With r2SCAN, we obtain for ZnAu₂Hf [Fm3̄m] a magnetic moment of 0.00 μB per atom.
Calculations on MgRhH [I4/mmm] with r2SCAN+rVV10 yield a magnetic moment of 0.00 μB per atom.
Calculations on BiPd₂Y [Fm3̄m] with r2SCAN+rVV10 yield a magnetic moment of 0.00 μB per atom.
Calculations on In₈PdLa₂ [P4/mmm] with r2SCAN yield a magnetic moment of 0.00 μB per atom.
Calculations on Zn₃NiMg₂ [P6₃/mmc] with r2SCAN yield a magnetic moment of 0.00 μB per atom.
With PBE, we obtain for InAuMg [F4̄3m] a magnetic moment of 0.00 μB per atom.
With r2SCAN+rVV10, we obtain for PbNaRbO₃ [C2/c] a magnetic moment of 0.00 μB per atom.
With r2SCAN, we obtain for ZnCaAsH [R3̄m] a magnetic moment of 0.00 μB per atom.
Calculations on PdCa₂Ge₃ [P6/mmm] with r2SCAN yield a magnetic moment of 0.00 μB per atom.
With r2SCAN, we obtain for Mn5C2 [C2/c] a magnetic moment of 0.18 μB per atom.
Calculations on ordered Ta₀.₅Nb₀.₅S₂ [P6̄m2] with LDA yield a magnetic moment of 0.00 μB per atom.
Calculations on Tl₂Ge₄O₉ [P6₃/m] with r2SCAN yield a magnetic moment of 0.00 μB per atom.
Calculations on Al₄Pt₄Mg [P4/m] with PBE yield a magnetic moment of 0.00 μB per atom.
With r2SCAN+rVV10, we obtain for Ge₅Sb₂Se₈ [Cm] a magnetic moment of 0.00 μB per atom.
With r2SCAN, we obtain for Tc₂MoLi [Fm3̄m] a magnetic moment of 0.00 μB per atom.
Calculations on BiSc₂As [R3̄m] with r2SCAN+rVV10 yield a magnetic moment of 0.00 μB per atom.